Calculated properties

r2SCAN meta-GGA run on GaRuTiV [F-43m, cubic] finished: density = 7.80 g/cm³, formation energy with respect to competing phases = 66 meV/atom, cohesion energy = 5.13 eV/atom, electronic density of states at the Fermi level N(E_F) = 0.71 per eV per atom
DFT (PBE) run on V3B2C2 [R-3m] finished: density = 5.54 g/cm³, formation energy with respect to competing phases = 83 meV/atom, cohesion energy = 6.89 eV/atom, electronic density of states at the Fermi level N(E_F) = 0.44 per eV per atom
r²SCAN+rVV10 run on AlB3O6 [P21/c, monoclinic] finished: density = 2.84 g/cm³, formation energy with respect to competing phases = 55 meV/atom, cohesion energy = 6.72 eV/atom
r²SCAN+rVV10 run on HgSe [R-3c] finished: density = 6.23 g/cm³, formation energy with respect to competing phases = 155 meV/atom, cohesion energy = 1.82 eV/atom; vs expt.: HgSe (F-43m): cohesive energy = 344 kJ/mol (heats of formation); HgSe (tiemannite, F-43m): density = 8.266 g/cm³